Computed values

the Al adatom on Al-terminated D023 Al3Zr(101) (ideal cut, lowest-energy termination) was studied in RPBE (remark: not checked against measurements), where its 300 °C effective formation energy referred to the bulk crystal at stoichiometry equals 0.61 eV.
the RhSi(100) surface Si vacancy (B20, Rh/Si-terminated) (ideal cut, lowest-energy termination) was studied in PBEsol (remark: not checked against measurements), where its 300 °C effective formation energy referred to the bulk crystal at stoichiometry equals 0.87 eV.